{"formula": "otherwise clean Si(001)-2×1", "case": "reaction SnCl3* → SnCl2* + Cl* (decomposition of an adsorbed fragment; the group's Cl moves to a surface Si atom that is three or more bonds from its site, and its Sn atom bonds to a surface Si atom that is three or more bonds from its site) at the two atoms of one dimer (Si-SnCl3 and Si-Cl), 2.36 nm² cell", "xc": "HSE06-D3(BJ)//r2SCAN+rVV10", "remark": "r2SCAN+rVV10 missed its lab check on barriers; a higher saddle may lie on the way; the saddle covers only a later part of the step; the surface rearranged as it relaxed", "activation barrier (from the start of the path) [eV]": 0.11, "reverse barrier [eV]": -0.07, "overall barrier (largest rise from any state to a later one) [eV]": 0.20}
{"formula": "α-cristobalite SiO2(101) at a single-silanol coverage of 4.9 groups/nm²", "case": "etch step (*O)3SiBr + HF(g) + H2O(g) → (*O)3SiF + HBr(g) + H2O(g) (HF replacing Br, with H2O as the proton's relay), simulation box with 1.63 nm² in-plane area", "xc": "RPBE//r2SCAN+rVV10", "remark": "r2SCAN+rVV10 missed its lab check on barriers; a higher saddle may lie on the way; a lower path may exist; the saddle covers only part of the step", "activation barrier (from the adsorbed state) [eV]": 1.62, "transition-state energy (relative to the separated reactants) [eV]": 0.85, "reverse barrier (from an intermediate) [eV]": 1.76}